Computed values

With HSE06, we obtain for an O vacancy near the interface of nitrided SiO2 on Si(001) (5.4 Å into the amorphous SiO2 from interface 1, at a site bonded to 2 Si) (remark: one site in one model; shallow levels aren't counted) a charge state stable for all Fermi levels in the Si band gap of 0.00 e.
With HSE06, we obtain for the Si dangling bond backed by Si_2O, with added OH, in the interface region of Al2O3 on a Si(001) substrate (top interface Al2O3/Si(001), no. 1, 0.6 Å on the Si side) (remark: one site in one model; shallow levels aren't counted; a lower structure may be missing) a charge state stable for all Fermi levels in the Si band gap of 0.00 e.
Calculations on a Si dangling bond (backed by two Si and one O) with added CH3 near the interface of HfO2/SiO2 on Si(001) (at a depth of 0.5 Å in Si, measured from interface 4 between its lower (001) face and SiO2) with r2SCAN (remark: one site in one model; shallow levels aren't counted; a lower structure may be missing; its depth differs with its charge) yield a charge state stable for all Fermi levels in the Si band gap of 0.00 e.
With TASK, we obtain for an N dangling bond, backed by two Si, with its N atom replaced by S, near the Si(001)/Si3N4 interface (0.4 Å into the a-Si3N4 from interface 1) (remark: one site in one model; shallow levels aren't counted; its depth differs with its charge) a charge state stable for all Fermi levels in the Si band gap of 0.00 e.
Calculations on As substituting for the Si of a Si dangling bond back-bonded to two N and one O, near the Si2N2O/Si(001) interface (3.4 Å into the a-Si2N2O from interface 2) with HISS (remark: one site in one model; shallow levels aren't counted) yield a charge state stable for all Fermi levels in the Si band gap of 0.00 e.
With TASK, we obtain for substitutional B on the Si site with added H near the Si4O5N2/Si(001) interface (distance from interface 1 into the Si: 1.1 Å) (remark: one site in one model; shallow levels aren't counted) a charge state stable for all Fermi levels in the Si band gap of 0.00 e.
With r2SCAN, we obtain for interstitial H near the interface of Hf0.5Zr0.5O2/SiO2 on Si(001) (2.1 Å into the amorphous SiO2 from interface 2, the first interface of SiO2 with Hf0.5Zr0.5O2, bonded to 1 O at charge +1, bonded to 1 Hf at charge -1) (remark: one site in one model; shallow levels aren't counted) a charge state stable for all Fermi levels in the Si band gap of -1 e.
With HSE06, we obtain for an O vacancy near the interface of Al2O3/SiO2 on Si(001) (2.2 Å into the amorphous SiO2 from interface 3, the second interface of SiO2 with Al2O3, at a site bonded to 1 Al + 1 Si) (remark: one site in one model; shallow levels aren't counted) a charge state stable for all Fermi levels in the Si band gap of 0.00 e.